{"formula": "NaMnSi2O6", "sg": "C2/c", "case": "(110) surface, 12.6 Å film", "xc": "BLYP", "max. atomic spin moment m_s [μ_B]": 3.610}
{"formula": "Mn2As2O7", "sg": "C2/m", "case": "(110) surface, 10.4 Å film", "xc": "HSE12", "remark": "not the ground state", "max. atomic spin moment m_s [μ_B]": 4.639}
{"formula": "Cl1 Ni1 O3 Sr2", "case": "(100)-oriented slab, thickness ≈ 8 Å, Mn substituted for the outermost Ni", "xc": "HSE06", "max. atomic spin moment m_s [μ_B]": 2.992}
{"formula": "monoclinic strontium manganese zirconium nitride (SrMnZrN3)", "sg": "P2_1/m, No. 11", "xc": "HISS", "max. atomic spin moment m_s [μ_B]": 2.458}
{"formula": "(100) melilite-type Ba2CuGe2O7 surface", "case": "t_film = 4.2 Å", "xc": "r²SCAN", "max. atomic spin moment m_s [μ_B]": 0.602}
{"formula": "NiSiO3", "sg": "C2/c", "xc": "SOGGA11", "max. atomic spin moment m_s [μ_B]": 1.649}
{"formula": "tetragonal vanadium(III) oxyfluoride", "sg": "P4_12_12, No. 92", "xc": "r²SCAN", "max. atomic spin moment m_s [μ_B]": 1.645}
{"formula": "(010) monoclinic ferrous pyrophosphate surface", "sg": "C2/m, No. 12", "case": "t_film = 4.0 Å", "xc": "optB88-vdW", "max. atomic spin moment m_s [μ_B]": 3.609}
{"formula": "orthorhombic lanthanum chromium selenide (LaCrSe3)", "sg": "Pnma, No. 62", "case": "(010) surface, t_film = 7.9 Å", "xc": "SOGGA", "max. atomic spin moment m_s [μ_B]": 2.891}
{"formula": "wurtzite zinc oxide", "sg": "P6_3mc, No. 186", "case": "molybdenum-on-zinc substitution (Mo(Zn)), 1 out of 18", "xc": "PBEsol", "remark": "doubtful: the result may have an error that comes from the set-up or the analysis", "max. atomic spin moment m_s [μ_B]": 1.117}
{"formula": "BaH4O2I2", "sg": "C2/c", "case": "S substituting for I, 1 in 8", "xc": "HSE06", "remark": "doubtful: the result may have an error that comes from the set-up or the analysis", "max. atomic spin moment m_s [μ_B]": 0.568}
{"formula": "rutile VO2", "sg": "P42/mnm", "case": "(101) surface, 9.5 Å film", "xc": "HSE06", "remark": "doubtful: the cells may be in different spin or electronic states, so their differences needn't come from the stated change", "max. atomic spin moment m_s [μ_B]": 1.294}